Computed values

Crystal & Space group & Theory & Result \\
\hline
Sn3(PO4)2 & C2/c & r2SCAN meta-GGA & hole mass (at 17° from the normal to the ab plane) 0.72 m_e; hole mass (at 17° from a) 3.6 m_e; hole mass (along b) 4.1 m_e \\
Ca2Cu5Al12 & R-3m & r2SCAN meta-GGA & electrons per atom (filled shells, Cu 3d) 9.7; band centre from the Fermi level (filled shells, Cu 3d) -4.02 eV; electrons per atom (filled shells, Al 3p) 2.5; band centre from the Fermi level (filled shells, Al 3p) -4.10 eV \\
Ti6VGa & Amm2 & r2SCAN meta-GGA & quadrupole coupling size (Ga) 4.25 MHz; highest NQR line (Ga) 2.30 MHz \\
La2SnS5 & Pbam & r2SCAN meta-GGA & mean electron effective mass 0.21 electron masses \\
Ti8Au2C3N3 & P-3m1 & r2SCAN meta-GGA & electrons per atom (filled shells, Ti 3d) 2.7; band centre from the Fermi level (filled shells, Ti 3d) -3.02 eV; electrons per atom (filled shells, Au 5d) 9.6; band centre from the Fermi level (filled shells, Au 5d) -4.80 eV; electrons per atom (filled shells, C 2p) 3.4; band centre from the Fermi level (filled shells, C 2p) -3.35 eV \\
La3RuTl & P63/m & r2SCAN meta-GGA & nearest neighbours (La–Ru) 2.81 Å; nearest neighbours (La–Tl) 3.53 Å \\
LaCuP & P-6m2 & r2SCAN meta-GGA & states at the Fermi level per eV per atom of its element (La 5d) 1.34; states at the Fermi level per eV per atom of its element (La 4f) 0.085; states at the Fermi level per eV per atom of its element (Cu 3d) 0.095; states at the Fermi level per eV per atom of its element (P 3p) 0.13 \\
EuGe(PO4)2 & C2/m & r2SCAN meta-GGA & site moments (Eu) 6.82 μB \\